Simulation summary

Compound & System & Method & Remark & ¹¹⁵In nuclear quadrupole coupling constant (C_Q) [MHz] \\
\hline
amorphous oxide of In and Ga in the atomic ratio 2:1 & In atom (bonded to 6 O at 2.07 to 2.23 Å), sample 8, generated by quenching, no defect introduced & HSE06 on r²SCAN geometries & such values missed their lab check, which had only other elements; a learned potential made the glass & 180 \\